* ilmenite CdTiO$_3$: BLYP formation energy -2.58 eV/atom [lab value: formation enthalpy -1186.6 kJ/mol (hexagonal, 298 K)]
* wurtzite ZnO: MACE-MPA-0+D3(BJ) (machine-learned potential) formation energy -1.57 eV/atom [lab value: formation enthalpy -348.28 kJ/mol (298.15 K)]
* Zn$_2$Sn$_2$AsP$_3$ (C2, no. 5): r²SCAN formation energy -0.27 eV/atom
* ordered Mg$_{0.75}$Zn$_{0.25}$Se (Pm$\bar{3}$m, no. 221): optB88-vdW formation energy -1.08 eV/atom
* FeCoB2 (Pmn21): GGA-PBEsol formation energy -0.45 eV/atom
* HfZr$_3$CN$_3$ (P3m1, no. 156): WC (remark: doubtful: it includes the strain energy of another functional's geometry) formation energy -1.60 eV/atom
* RuNiGe2 (Pmn21): PET-OMat-S (machine-learned potential) formation energy -0.26 eV/atom
* RuCuAl$_4$ (I422, no. 97): LDA (remark: doubtful: it includes the strain energy of another functional's geometry) formation energy -0.34 eV/atom